rev-vdW-DF2 gives H$_2$O on acac-precovered Ru(0001) (2.5 acac/nm²) (1.59 nm² cell, acac: acetylacetonate) a shortest O-Ru distance (adsorbate O, surface Ru) of 2.20 Å and an O-H bond length of the adsorbed species of 0.99 Å.